Calculated properties

At the PBEsol level, Na<sub>5</sub>YSe<sub>2</sub>S<sub>2</sub> in P2<sub>1</sub> shows an average distance from the Y site to its 4 nearest neighbors of 2.641 angstrom.

At the PBEsol level, In<sub>2</sub>YAl<sub>3</sub>N<sub>6</sub> in Cm shows an average distance from the Y site to its 4 nearest neighbors of 2.190 angstrom.

At the PBEsol level, YAl<sub>3</sub>N<sub>4</sub> in Cm shows an average distance from the Y site to its 4 nearest neighbors of 2.156 angstrom.

According to r2SCAN, Y<sub>2</sub>Al<sub>3</sub>B<sub>3</sub>N<sub>8</sub> in Pm has an average distance from the Y site to its 4 nearest neighbors of 2.186 angstrom.